* low-density amorphous structure of InGaZnO4 at 5.24 grams per cubic centimetre, O atom (bonded to 2 In and 1 Zn; to 2 In and 2 Zn without the defect; 3.67 Å from the defect) at an O vacancy (charge 0; the missing O was bonded to 2 In and 1 Zn; nearest metals In at 1.8 Å, Zn at 2.1 Å, In at 2.5 Å, Ga at 3.1 Å and Ga at 3.6 Å): HSE06 on r2SCAN geometries (remark: such values missed their lab check; a learned potential made the glass) ¹⁷O quadrupolar coupling constant C_Q 4.29 MHz
* amorphous multicomponent oxide with In, Ga and Zn cations in a mole ratio of 2:1:2, O atom (of a hydroxyl; neighbours Zn at 2.03 Å (which has 5 O), In at 2.10 Å (5 O), Zn at 2.32 Å (6 O); H at 0.990 Å; 0.99 Å from the defect) at an O vacancy holding two H (charge +2; as one H on metal and a hydroxyl; the missing O was bonded to 3 In and 1 Ga; nearest metals Ga at 1.8 Å, In at 2.3 Å, In at 2.5 Å, In at 2.5 Å and Ga at 3.6 Å): LAK on r2SCAN geometries (remark: such values missed their lab check; a learned potential made the glass; the sign means little, as η is near 1) ¹⁷O quadrupolar coupling constant C_Q -5.28 MHz, asymmetry parameter of the nuclear quadrupole interaction 0.87
* amorphous Ga-Zn mixed oxide with a molar Ga-to-Zn ratio of 5:1, O atom (bonded to 3 Ga; 3.14 Å from the defect) at an O vacancy holding one H (charge -1; as H on metal; the missing O was bonded to 2 Ga and 1 Zn; nearest metals Ga at 1.2 Å, Ga at 1.8 Å, Zn at 2.5 Å, Ga at 3.3 Å and Ga at 3.3 Å): HSE06 on r2SCAN geometries (remark: such values missed their lab check; a learned potential made the glass; metals trap two of the electrons, and in HSE06 such forms are almost never as stable as charge +1) ¹⁷O quadrupolar coupling constant C_Q 6.84 MHz
* amorphous In-Zn mixed oxide with a molar In-to-Zn ratio of 1:1, O atom (bonded to 2 In and 2 Zn; 2.87 Å from the defect) at an O vacancy holding one H (charge -1; as H on metal; the missing O was bonded to 2 In and 1 Zn; nearest metals In at 1.9 Å, Zn at 2.1 Å, In at 2.2 Å, In at 3.2 Å and Zn at 3.6 Å): HSE06 on r2SCAN geometries (remark: such values missed their lab check; a learned potential made the glass; the structure isn't a minimum in HSE06; it may ionize in a larger cell; metals trap two of the electrons, and in HSE06 such forms are almost never as stable as charge +1) ¹⁷O quadrupolar coupling constant C_Q 1.39 MHz
* amorphous multicomponent oxide with In, Ga and Zn cations in a mole ratio of 1:2:1, O atom (bonded to 1 In and 2 Ga; 3.72 Å from the defect) at an O vacancy holding one H (charge +1; as H on metal; the missing O was bonded to 1 In and 2 Ga; nearest metals Ga at 1.9 Å, In at 2.0 Å, Ga at 2.9 Å, In at 3.1 Å and Zn at 3.3 Å): LAK on r2SCAN geometries (remark: such values missed their lab check; a learned potential made the glass; includes a lasting rearrangement of the glass) ¹⁷O quadrupolar coupling constant C_Q 5.57 MHz
* amorphous In-Ga-Zn oxide (In:Ga:Zn = 2:1:1), O atom (bonded to 1 In, 1 Ga and 1 Zn at 1.84 to 2.10 Å), defect-free, quenched sample 2: LAK on r2SCAN geometries (remark: such values missed their lab check; a learned potential made the glass) ¹⁷O quadrupolar coupling constant C_Q 4.28 MHz
* amorphous In-Zn mixed oxide with a molar In-to-Zn ratio of 1:3, O atom (bonded to 4 Zn; 3.77 Å from the defect) at interstitial H (charge -1; as H on metal; nearest metals Zn at 1.7 Å, Zn at 1.8 Å, In at 2.7 Å, Zn at 2.7 Å and Zn at 2.9 Å): LAK on r2SCAN geometries (remark: such values missed their lab check; a learned potential made the glass; usually not the lowest form at this charge) ¹⁷O quadrupolar coupling constant C_Q 2.00 MHz
* amorphous In-Ga-Zn oxide (In:Ga:Zn = 1:1:2), O atom (bonded to 2 In and 2 Zn at 1.98 to 2.13 Å), defect-free, quenched sample 2: HSE06 on r2SCAN geometries (remark: such values missed their lab check; a learned potential made the glass; the sign means little, as η is near 1) ¹⁷O quadrupolar coupling constant C_Q 1.82 MHz